Computed values

At the r2SCAN meta-GGA level, Hf2ZrVN4 in Pmmm shows a compression modulus of 260 GPa.

According to DFT (PBEsol), ordered Hg$_{0.75}$Zn$_{0.25}$Te in R3m, #160 has a compression modulus of 43 GPa.

At the DFT (PBEsol) level, Li$_{4}$OS$_{5}$Sn$_{2}$ in Cm, #8 shows a compression modulus of 38 GPa.

According to SevenNet-l3i5 (machine-learned potential), B$_{2}$FeMo in Pnma, #62 has a compression modulus of 181 GPa.

At the MACE-MPA-0 (machine-learned potential) level, Cu$_{4}$SSn$_{2}$Te$_{5}$ in Cm, #8 shows a compression modulus of 18 GPa.

At the PET-OMat-S (machine-learned potential) level, TaNi3 in Pm-3m (on the lattice of TaRh3) shows a compression modulus of 82 GPa.

According to HSE06 hybrid DFT, CaMg$_{2}$S$_{3}$ in C2/m, #12 has a compression modulus of 71 GPa.

At the DFT (PBEsol) level, LiPd$_{8}$ in I4/mmm, #139 shows a compression modulus of 177 GPa.